Calculated properties

* Ru6WNbSi4 (No. 139): GGA-PBEsol E_form -0.55 eV atom⁻¹
* NiPdB2 (No. 31): GGA-PBEsol E_form -0.16 eV atom⁻¹
* CaRbCsCl4 (No. 107): AM05 E_form -2.14 eV atom⁻¹
* CuAgNiCo (No. 25): HSE06 E_form 0.11 eV atom⁻¹
* TlKSi (No. 187): GAM E_form 0.33 eV atom⁻¹
* Ti2Ge (No. 139): rVV10 (remark: doubtful: it includes the strain energy of another functional's geometry) E_form -0.51 eV atom⁻¹
* GaZr (No. 123): BEEF-vdW E_form -0.51 eV atom⁻¹
* AuCs3O (No. 221): r²SCAN E_form -0.78 eV atom⁻¹
* NbTaCN (No. 51): AM05 (remark: doubtful: it includes the strain energy of another functional's geometry) E_form -0.90 eV atom⁻¹
* CrTiSi4C6 (No. 25): LDA (remark: doubtful) E_form -0.02 eV atom⁻¹
* TiHf2SiO8 (No. 35): GGA-PBEsol E_form -3.14 eV atom⁻¹
* Hf2SnS6 (P-3m1): LDA (remark: doubtful: it includes the strain energy of another functional's geometry) E_form -1.30 eV atom⁻¹
* CdHgBeS3 (No. 44): SevenNet-0 (machine-learned potential) E_form -0.51 eV atom⁻¹
* In5P2Sb3 (No. 119): optB86b-vdW (remark: doubtful: it includes the strain energy of another functional's geometry) E_form -0.07 eV atom⁻¹
* marcasite-type RuN2: r²SCAN (remark: doubtful) E_form 0.26 eV atom⁻¹
* Cd6TeSe5 (No. 157): GGA-PBEsol E_form -0.53 eV atom⁻¹
* TiYLa2 (No. 47): r2SCAN+SOC E_form 0.23 eV atom⁻¹
* AlHg2CuTeS3 (No. 1): r²SCAN E_form -0.51 eV atom⁻¹
* Cu6Mg2B (No. 225): r²SCAN E_form 0.03 eV atom⁻¹
* BiSc2AlN4 (Pmmm): SevenNet-0 (machine-learned potential) E_form -0.95 eV atom⁻¹
* Al2In4P3Sb3 (No. 156): MACE-MPA-0 (machine-learned potential) E_form -0.18 eV atom⁻¹
* IrRuSrSe6 (No. 149): r²SCAN E_form -0.55 eV atom⁻¹
* ZnCu2CdBa (No. 119): GGA-PBEsol (remark: doubtful: it relaxed to a cell whose proportions differ from the given one's by over 8%) E_form -0.04 eV atom⁻¹
* Al2SSe2 (No. 8): TM E_form -0.90 eV atom⁻¹
* In4AlAsBi4 (R3m): SOGGA E_form 0.10 eV atom⁻¹
* KIBr2 (No. 194): r²SCAN E_form -1.17 eV atom⁻¹
* AlBiO3 (No. 38): HSE06 E_form -2.08 eV atom⁻¹
* Y4N3 (No. 221): SCAN+rVV10 E_form -1.70 eV atom⁻¹
* GaRhCa (No. 129): MACE-MPA-0 (machine-learned potential) E_form -0.70 eV atom⁻¹
* Mg2NaKAs2 (No. 99): GGA-PBEsol E_form -0.64 eV atom⁻¹
* Rh3BaB2 (No. 191): PET-MAD-S 1.6 (machine-learned potential) E_form -0.51 eV atom⁻¹
* Ga4NAs3 (No. 8): SG4 E_form -0.17 eV atom⁻¹